At the TM level, Cd3ZnHg2O6 [C2/m] (remark: doubtful: it includes the strain energy of another functional's geometry) shows a ΔH_mix relative to CdHgO2 (R-3m) and CdZnO2 (R-3m) of 41.33 meV/atom.